Calculated properties

| compound | space group | theory | remark | highest zone-center phonon frequency [cm-1] |
|---|---|---|---|---|
| Mo2BC | Amm2, orthorhombic | r²SCAN | without LO-TO splitting | 588 |